Calculated properties

* Mo(110) clean surface, reaction MoO2Cl2 → MoOCl2* + O* (dissociative adsorption), 1.12 nm² cell: r²SCAN+rVV10 (remark: not checked against measurements; other bonds change too) energy of the product relative to the separated reactants -5.49 eV
* bare Ru(0001), reaction [C6H6N]* + Ru(PhEt)(Et-chd) → [C6H6N]Ru(PhEt)* + Et-chd (Ru(PhEt)(Et-chd) = (1-ethyl-1,4-cyclohexadiene)(ethylbenzene)ruthenium) at a full inhibitor layer of aniline (bound by aniline → C6H6N* + ½ H2; 1.9 per nm²), 1.57 nm² cell: rev-vdW-DF2//r²SCAN+rVV10 (remark: not checked against measurements; a spectator ligand has slipped on or left its metal) reaction energy from the separated reactants to the separated products -0.42 eV